DFT results

* Ti<sub>4</sub>InC<sub>2</sub>P (No. 187), (11-20) face, 7.8 Å thick layer: DFT (PBEsol) specific surface energy 2.43 J m⁻²
* ordered Hg<sub>0.6</sub>Zn<sub>0.4</sub>Se (No. 8): r2SCAN meta-GGA lattice constant a 14.00 angstrom, b lattice parameter 4.200 angstrom, unit-cell parameter c 10.35 angstrom
* In<sub>6</sub>Ga<sub>2</sub>Te<sub>6</sub>SeS (No. 1): DFT (PBEsol) ΔE<sub>f</sub> -0.30 eV atom⁻¹
* AgHg<sub>2</sub>BSe<sub>4</sub> (No. 82): DFT-LDA (remark: doubtful: it includes the strain energy of another functional's geometry) ΔE<sub>f</sub> -0.10 eV atom⁻¹
* Sr<sub>2</sub>CaBN<sub>3</sub> (No. 123), (1 1 0) face, 7.8 Å thick layer: r2SCAN meta-GGA electron affinity 1.44 eV
* CaMg5Pt6 (Cmmm), (010) surface, 6.4 Å film: DFT (PBEsol) specific surface energy 1.59 J m⁻²
* NiAl12 (Im-3), (001) surface, 3.7 Å film: DFT (PBEsol) DOS within ~0.2 eV of E<sub>F</sub> 0.406 states/eV per atom
* Ti2TaMo3 (P3m1): HSE06 hybrid DFT DOS within ~0.2 eV of E<sub>F</sub> 0.721 states/eV per atom
* bismuth trioxide (No. 60), (0 1 0) face, 5.2 Å thick layer: HSE06 hybrid DFT specific surface energy 0.19 J m⁻²
* ordered AlP<sub>0.5</sub>Sb<sub>0.5</sub> (No. 122), (1 1 0) face, 4.1 Å thick layer: HSE06 hybrid DFT calculated minimum direct band gap 2.570 eV
* PdSn<sub>5</sub> intermetallic (No. 69): r2SCAN+rVV10 DOS within ~0.4 eV of E<sub>F</sub> 0.423 states/eV per atom
* indium sulphide (No. 2), P<sub>S</sub> (site 1 of 3), 1 in every 18 substituted: DFT (PBEsol) (remark: doubtful) total spin moment m<sub>s</sub> of the cell 0.317 Bohr magnetons, largest local spin magnetic moment μ<sub>spin</sub> 0.091 Bohr magnetons
* Ga<sub>2</sub>AlN<sub>2</sub>P (No. 156), V<sub>Ga</sub> (q = 0) (next to 1 N), supercell size: 24 atoms: r2SCAN meta-GGA DOS within ~0.4 eV of E<sub>F</sub> 0.133 states/eV per atom
* CsCl-type cobalt monosilicide: r2SCAN meta-GGA DOS within ~0.4 eV of E<sub>F</sub> 0.493 states/eV per atom, near-E<sub>F</sub> spin polarization -63.54 %, largest local spin magnetic moment μ<sub>spin</sub> 0.966 Bohr magnetons
* Ca<sub>2</sub>RhAgN (calcium rhodium silver nitride) (No. 123), Zr<sub>Ca</sub>, 1 in every 12 substituted: r2SCAN+D3(BJ)-ATM substitution energy E<sub>sub</sub> 0.03 eV
* PbHgZnS<sub>3</sub> (lead mercury zinc sulfide) (No. 5): DFT (PBEsol) average electron effective mass 0.54 m₀